Simulation summary

With r2SCAN+rVV10, we obtain for polar orthorhombic HfO$_{2}$ (space group 29) with cation-site B at 12.5% and compensating O vacancies on 3.12% of the O sublattice (cell and ions relaxed to zero stress, single Hf$_{28}$B$_{4}$O$_{62}$ SQS cell, single-domain state, 1 along the long axis, 3 along P measured from the fluorite phase) (remark: not checked against measurements) a piezoelectric coefficient d$_{33}$ of -1.3 pm/V, a piezoelectric coefficient d$_{31}$ of -3.0 pm/V, a piezoelectric coefficient d$_{32}$ of -1.0 pm/V, a piezoelectric coefficient d$_{15}$ of -3.5 pm/V, a piezoelectric coefficient d$_{24}$ of 4.0 pm/V and a piezoelectric strain coefficient d33,f of a laterally clamped film, along c of -2.49 pm/V.

Calculations on an Si2N• center near the Si$_{3}$N$_{4}$/Si(001) interface (0.1 Å into the amorphous Si3N4 from interface 1, total charge 0, reaction: N• + H2 → N-H + H) with r2SCAN + transition-state theory with a kT/h prefactor (remark: one path at one site in one model; the released atom ends up bonded, not free; a carrier stays in the bands, so the reacting atoms have another charge; not checked against measurements) yield a log10 of the ZPE-corrected forward rate constant in s⁻¹ at 125 °C of 6.4, a log10 of the ZPE-corrected forward rate constant in s⁻¹ at 400 °C of 9.3, a log10 of the backward rate constant in s⁻¹, including ZPE correction, at 125 °C of -1.6 and a log10 of the backward rate constant in s⁻¹, including ZPE correction, at 400 °C of 4.6.